First-principles data

Formula & Case & Method & Remark & Segregation energy from the film's middle (negative if favorable) [eV per Ge] \\
\hline
a free-standing (101) film of 6 cation layers cut from tetragonal (P42/nmc) ZrO2 & indexed on a 3.6 × 3.6 × 5.2 Å cell, bare, doped with 1 Ge for Zr per 45 Å² cell, dopants in the outermost cation layer & LDA on r2SCAN+rVV10 geometries & the same calculation in r2SCAN+rVV10 missed its lab check & 0.011 \\
polar o-phase (Pca21) Hf$_{0.5}$Zr$_{0.5}$O$_2$ (100) film with 6 layers of metal ions and vacuum on both sides & polar axis c, Hf and Zr in alternate planes, 1×2 cell, bare, doped with 1 Ge for Hf per 51 Å² cell, dopants in the outermost cation layer at the face with the lower vacuum level before doping & LDA on r2SCAN+rVV10 geometries & the same calculation in r2SCAN+rVV10 missed its lab check; the doped film is only metastable; includes the doped film's leaving its phase with the dopants in the middle & -0.411 \\